Calculated properties

rev-vdW-DF2//r²SCAN+rVV10 gives AlN(0001), with NH2 on three in four of the top Al atoms and NH3 on the rest, after replacing 9.0 NH2 per nm² by Cl (1.00 nm² cell) (remark: the polar slab has an unscreened field) an E_vac(modified) − E_vac(unmodified), each relative to the potential deep in the slab of 2.08 eV. transition-state theory on optB88-vdW//r²SCAN+rVV10 gives the reaction Ti(NMe2)4 → C8H23N4Ti* + H* (by C-H scission; Ti(NMe2)4 = tetrakis(dimethylamido)titanium) at a full inhibitor layer of bis(dimethylamino)dimethylsilane (bound by SiMe2(NMe2)2 → SiC6H17N2* + ½ H2; 1.9 per nm²), less one molecule per cell, on bare (0001) face of ruthenium (in-plane cell area 1.57 nm², pressure of the gas 10 Pa) (remark: not checked against measurements; assumes that the H is carried off; with estimated vibrations) a base-10 logarithm of the per-site net rate in s⁻¹ at 150 °C, assuming no competing reactions of 1.8, a base-10 logarithm of the per-site net rate in s⁻¹ at 250 °C, assuming no competing reactions of 0.4 and a base-10 logarithm of the per-site net rate in s⁻¹ at 350 °C, assuming no competing reactions of -0.8. DLPNO-CCSD(T)/CBS//B3LYP-D4 plus ωB97M-V/SMD solvation gives the transformation of H₂O plus GeF₂(GeH₃)₂ into GeH₄ plus GeF₂(OH)(GeH₃) under aqueous conditions (1 mol dm⁻³ in pure water, undissociated forms, no explicit solvent) (remark: checked against only a few measurements) a free-energy change ΔG from reactants to products at 25 °C of -20.1 kJ mol⁻¹. DFT-r2SCAN gives the Taᵢ defect in m-hafnium oxide (defect charge of -1) (remark: such values missed their lab check) an initial-state O 1s core-level binding energy shift relative to the pristine crystal for an atom 2.1 Å from the defect center of 0.21 eV, an O 1s core-electron binding energy shift ΔCEBE referenced to defect-free bulk (initial-state model, mean of 3 atoms at a distance of 2.2 Å from the defect centre) of 0.35 eV, an initial-state O 1s core-level binding-energy shift relative to the perfect crystal (single atom 2.3 Å from the defect center, lower value of the 2 inequivalent sites at that distance) of 0.18 eV, an initial-state O 1s core-level binding energy shift relative to the pristine crystal for an atom 2.3 Å from the defect center (higher value of 2 inequivalent site types at that distance) of 0.28 eV, an initial-state O 1s core-level binding energy shift relative to the pristine crystal for an atom 3.1 Å from the defect center of -0.42 eV and an initial-state O 1s core-level binding energy shift relative to the pristine crystal for an atom 3.4 Å from the defect center of -0.33 eV. r²SCAN+rVV10 gives the reaction C4H10O3P* + H2O → BuPO3H2 + OH* at a full inhibitor layer of butylphosphonic acid (bound by BuPO3H2 + OH* → PC4H10O3* + H2O; 5.6 per nm²) on Cu₂O(100) with a bridging OH density of 5.6 nm⁻², as a model of the native oxide on Cu (surface cell area 1.43 nm²) a length of the O-Cu bond created by the reaction, measured in the product of 1.91 Å. B2GP-PLYP-D3(BJ)//ωB97X-D3(BJ) predicts that gaseous Fe(CO)5 (name: pentacarbonyliron) (remark: not checked against measurements; the double hybrid and the other functionals disagree) has a vertical ionization potential of 9.90 eV. RPBE//rev-vdW-DF2 predicts that the reaction H₂* + Br* → HBr* + H* on Si-terminated Mo₃Si(110) (remark: not checked against measurements) has a surface reaction energy ΔE, each adsorbate in its own cell of 1.17 eV. ωB97M-V//ωB97X-D3(BJ) predicts that gaseous HI (name: hydrogen iodide) has a weight of I-centered 5p orbitals in the vertical-ionization hole orbital of 100 % and a r_rms of the orbital vacated on vertical ionisation of 1.4 Å.